First-principles data

ruthenium (Ru) (P6$_3$/mmc), Mo_Ru at the prismatic ⟨a⟩ edge dislocation, b = 1/3⟨11-20⟩, ξ ∥ [0001], gliding on (1$\bar{1}$00), periodic images of the defect 8.5 Å apart along the line by r²SCAN on PBEsol geometries (remark: this method missed its lab check in other metals) → binding energy to the dislocation (positive if they attract) 0.38 eV
gas-phase dissociation TeH(NHMe) → Te(NHMe) + H by r²SCAN-D4//ωB97X-D3(BJ) (remark: not checked against measurements) → bond dissociation energy at 0 K 2.46 eV
amorphous In-Ga-Zn oxide (In:Ga:Zn = 1:4:1), Ga atom (neighbours O at 1.86, 1.86, 1.93, 1.95 and 1.98 Å; nearest metal In at 2.99 Å; 2.12 Å from the defect) at an O vacancy (charge +1; the missing O was bonded to 1 In and 3 Ga; nearest metals Ga at 1.8 Å, Ga at 2.1 Å, Ga at 2.5 Å, In at 2.5 Å and Ga at 3.2 Å) by LAK on r²SCAN geometries (remark: a learned potential made the glass; this form is never the stable one in HSE06) → net s spin on the atom (in its PAW sphere) 0.000 electrons, net p spin on the atom (in its PAW sphere) 0.000 electrons, net d spin on the atom (in its PAW sphere) 0.003 electrons
the aqueous equilibrium [Ru(C6H6O7)(H2O)4]⁺ ⇌ [Ru(C6H5O7)(H2O)3] + H2O + H⁺, ligand, in any protonation state: citrate by r²SCAN-D4/SMD//B3LYP-D4 with no outer waters and a literature proton hydration energy (remark: the same calculation in ωB97M-V/SMD missed its lab check; the method's mean absolute error on like measurements is 4.0 log units) → pKa at 25 °C -4.2
a-SiO$_2$ functionalized with OH at 4.1 groups/nm², W atom (in F3W; bonded to 3 F, and to 3 O of the surface) of the adsorbed product of the step O-H* + (O)2WF4* → (O)3WF3* + HF (earlier: WF6 binds at O-H and loses F as HF, then the grafted group loses F as HF to another O-H), adsorption density 0.69 nm⁻² by r²SCAN on r²SCAN+rVV10 geometries (remark: one small patch, and a learned potential made the glass; the surface is metastable, as it has a lower form; the product may have lower forms; less sure, as electrons probably drifted into a level that the hole pulls down) → Bader charge of W (with the core hole, counting its charge) 3.09 e, adsorbate's gain of Bader electrons with the core hole (which overstates the charge transfer) 0.82
polar orthorhombic (Pca21) Hf0.5Zr0.5O2 with Sc on 12.5% of the cation sites and compensating vacancies on 3.12% of the O sites, stress-free, one quasi-random Hf14Zr14Sc4O62 cell, lowest unconstrained path found for polarization reversal in 32 formula units by r²SCAN+rVV10 (remark: not checked against measurements) → switching barrier 21.3 meV per formula unit
one zinc atom on free-standing monolayer 1H-MoSe$_2$ with a vacancy of one molybdenum and three of its selenium neighbours (cut from the upper face), relaxed adsorption configuration, approached from below by r²SCAN+rVV10 → Bader charge of Zn 0.44 e, Hirshfeld moment of Zn 0.00 μB, net spin moment 0 μB, shortest Zn-Se distance 2.45 Å, shortest Zn-Mo distance 2.73 Å
amorphous In-Zn mixed oxide with a molar In-to-Zn ratio of 1:3, O atom (bonded to 2 In and 2 Zn; 3.46 Å from the defect) at interstitial H (charge -1; as a hydroxyl; nearest metals Zn at 2.0 Å, Zn at 2.2 Å, Zn at 2.6 Å, In at 2.6 Å and Zn at 2.7 Å) by r2SCAN meta-GGA (remark: such values missed their lab check; a learned potential made the glass; it may ionize in a larger cell; metals trap two of the electrons, and in HSE06 such forms are almost never as stable as charge +1) → quadrupole coupling C_Q of ¹⁷O 1.18 MHz, field-gradient asymmetry η 0.57